| Crystal | Symmetry | Case | Theory | Remark | Area fraction of {0001} facets in the Wulff shape [%] |
|---|---|---|---|---|---|
| LiAsTeO6 | P312 | - | DFT-r2SCAN | - | 56 |
| TlBa6TiRu4O18 | P-3m1 | face: (0 0 1) | r2SCAN+rVV10 | - | 64 |
| NiAs-type AlAs | - | - | r2SCAN+rVV10 | with most of the surface rearranged | 0.0 |
| CaSi2 | No. 194 | face: (0 0 1) | DFT-r2SCAN | - | 0.0 |
| Tm6ZnSb2 | No. 189 | face: (0 0 1) | DFT-r2SCAN | - | 6 |
| TbNi4B | P6/mmm | - | DFT-r2SCAN | - | 10 |
| Li2Ti4O9 | No. 165 | face: (0 0 1) | DFT-r2SCAN | - | 60 |
| LiIr | No. 187 | face: (0 0 1) | DFT-r2SCAN | - | 14 |